Compound	System	Functional	Remark	Result
alpha-aluminium oxide	substitutional F impurity at the O site, q = +1, defect density 1×10²⁰ cm⁻³, RTA at 300 K, without phonon-carrier scattering	PBEsol (partly with r2SCAN force constants) + T-matrix and Boltzmann transport	the same calculation in r2SCAN missed its lab check on dopants that give free carriers; the defect's scattering is probably a little low	cut-off frequency below which phonon modes account for 50% of the lattice heat conduction 4.6 THz; phonon mean free path (MFP) at which cumulative κ reaches 50% of the total 52 nm
gaseous HfF(NMe2)3	-	PBE0-D3(BJ)	-	molecular dipole 1.97 D; orbital energy of the HOMO -6.16 eV; calculated energy difference between the LUMO and the HOMO 5.82 eV; ZPE correction to the electronic energy 645.1 kJ/mol; S°(298 K) 557 J/(mol K); harmonic wavenumber of the most intense infrared absorption 2972 cm⁻¹